First-principles data

Sc2In (P6_3/mmc) by r²SCAN → phonon cutoff frequency 244 1/cm, first moment of the normalized phonon density of states 146 1/cm, Debye temperature θ_D from the average phonon frequency 279 K, widest gap in the phonon density of states 8 1/cm, energy of zero-point lattice vibrations 27.1 meV per atom, specific heat capacity at constant volume c_V (T = 298 K) 0.349 kJ/(kg K)